Simulation summary

HSE06 run on oxygen vacancy with incorporated nitrogen near the interface between amorphous Al₂O₃ and the amorphous InGa₃Zn₂O₈ beneath it, 2.6 Å into the amorphous InGa3Zn2O8 from interface 1 (remark: one site in one model; shallow levels aren't counted; includes a wider rearrangement of the stack) finished: stable charge state q at EF = EV (amorphous InGa₃Zn₂O₈) = 2 e, stable charge state with the Fermi level at the conduction band minimum of a-InGa₃Zn₂O₈ = -1 e
HISS run on W replacing Hf near the interface of an amorphous HfO₂ layer on amorphous InGa₃Zn₂O₈, 0.6 Å into the amorphous HfO2 from interface 2, at a site bonded to 6 O (remark: one site in one model; shallow levels aren't counted) finished: stable charge state q at EF = EV (amorphous InGa₃Zn₂O₈) = 2 e, stable charge state with the Fermi level at the conduction band minimum of a-InGa₃Zn₂O₈ = 1 e